Crystal  Case  Theory  Remark  Result
reaction [Si(C$_{6}$H$_{4}$O$_{2}$)(OH)$_{3}$]⁻(aq) ⇌ [SiO(C$_{6}$H$_{4}$O$_{2}$)(OH)$_{2}$]²⁻(aq) + H⁺(aq)  ligand, in any protonation state: catecholate  r²SCAN-D4/SMD//B3LYP-D4 with no outer waters and a literature proton hydration energy  the same calculation in ωB97M-V/SMD missed its lab check; the method's mean absolute error on like measurements is 4.0 log units  pKa at 25 °C 20.7
the aqueous equilibrium [Si(C6H5O2)(OH)3] ⇌ [Si(C6H4O2)(OH)3]⁻ + H⁺  ligand, in any protonation state: catecholate  ωB97M-V/C-PCM//B3LYP-D4 with no outer waters and a literature proton hydration energy  the same calculation in ωB97M-V/SMD missed its lab check  pKa at 25 °C 4.0
aqueous-phase conversion of [Co(OH)(H$_{2}$O)$_{5}$]⁺ to [Co(OH)$_{2}$(H$_{2}$O)$_{4}$] with release of H⁺  -  ωB97M-V/C-PCM//B3LYP-D4 with no outer waters and a literature proton hydration energy  the same calculation in ωB97M-V/SMD missed its lab check  pKa at 25 °C 11.9
reaction [Ce(OH)$_{2}$(H$_{2}$O)$_{5}$]⁺ ⇌ [Ce(OH)$_{3}$(H$_{2}$O)$_{3}$] + H$_{2}$O + H⁺ in aqueous solution  -  PBE0-D3(BJ)/SMD//B3LYP-D4 with no outer waters and a literature proton hydration energy  the same calculation in ωB97M-V/SMD missed its lab check; the method's mean absolute error on like measurements is 4.1 log units  pKa at 25 °C 12.6
reaction [Al(C$_{2}$H$_{6}$O$_{7}$P$_{2}$)(H$_{2}$O)$_{5}$]⁺ ⇌ [Al(C$_{2}$H$_{5}$O$_{7}$P$_{2}$)(H$_{2}$O)$_{4}$] + H$_{2}$O + H⁺ in aqueous solution  ligand, in any protonation state: 1-hydroxyethane-1,1-diphosphonate  PBE0-D3(BJ)/SMD//B3LYP-D4 with 12 explicit outer waters  the same calculation in ωB97M-V/SMD missed its lab check; the method's mean absolute error on like measurements is 2.2 log units  pKa at 25 °C -1.2
the aqueous equilibrium C3H8NO2S⁺ ⇌ C3H7NO2S + H⁺  ligand, in any protonation state: L-cysteinate  ωB97M-V/C-PCM//B3LYP-D4 with no outer waters and a literature proton hydration energy  the same calculation in ωB97M-V/SMD missed its lab check  pKa at 25 °C 0.3
dissociation of protonated C$_{4}$H$_{7}$NO$_{4}$ in water (C$_{4}$H$_{8}$NO$_{4}$⁺ ⇌ C$_{4}$H$_{7}$NO$_{4}$ + H⁺)  ligand, in any protonation state: L-aspartate  DLPNO-CCSD(T)/CBS//B3LYP-D4 plus ωB97M-V/SMD solvation with no outer waters and a literature proton hydration energy  the same calculation in ωB97M-V/SMD missed its lab check; the method's mean absolute error on like measurements is 3.2 log units  pKa at 25 °C 1.2
acid ionization of [In(C$_{2}$H$_{7}$NO)(H$_{2}$O)$_{4}$]³⁺ in water to H⁺ and the conjugate base [In(C$_{2}$H$_{7}$NO)(OH)(H$_{2}$O)$_{3}$]²⁺  ligand, in any protonation state: ethanolamine  PBE0-D3(BJ)/SMD//B3LYP-D4 with no outer waters and a literature proton hydration energy  the same calculation in ωB97M-V/SMD missed its lab check; the method's mean absolute error on like measurements is 4.1 log units  pKa at 25 °C 1.3
aqueous-phase conversion of [Ru(HO$_{2}$)$_{2}$(H$_{2}$O)$_{4}$]⁺ to [Ru(HO$_{2}$)$_{2}$(OH)(H$_{2}$O)$_{3}$] with release of H⁺  ligand, in any protonation state: peroxide  PBE0-D3(BJ)/SMD//B3LYP-D4 with 12 explicit outer waters  the same calculation in ωB97M-V/SMD missed its lab check; the method's mean absolute error on like measurements is 2.2 log units  pKa at 25 °C 6.1
acid ionization of [Ru(NH$_{3}$)$_{5}$(H$_{2}$O)]³⁺ in water to H⁺ and the conjugate base [Ru(NH$_{3}$)$_{5}$(OH)]²⁺  -  ωB97M-V/C-PCM//B3LYP-D4 with no outer waters and a literature proton hydration energy  the same calculation in ωB97M-V/SMD missed its lab check  pKa at 25 °C -4.3
aqueous-phase conversion of [Sr(H$_{2}$PO$_{4}$)(H$_{2}$O)$_{7}$]⁺ to [Sr(HPO$_{4}$)(H$_{2}$O)$_{7}$] with release of H⁺  ligand, in any protonation state: phosphate  ωB97M-V/SMD//B3LYP-D4 with no outer waters and a literature proton hydration energy  this method missed its lab check; the method's mean absolute error on like measurements is 4.1 log units  pKa at 25 °C 6.1; standard Gibbs energy of reaction at 25 °C 34.6 kJ/mol
aqueous acid–base equilibrium [MoCl(OH)$_{3}$(H$_{2}$O)$_{2}$] ⇌ H⁺ + [MoCl(OH)$_{4}$(H$_{2}$O)]⁻  -  r²SCAN-D4/SMD//B3LYP-D4 with 12 explicit outer waters  the same calculation in ωB97M-V/SMD missed its lab check; the method's mean absolute error on like measurements is 2.6 log units  pKa at 25 °C 3.6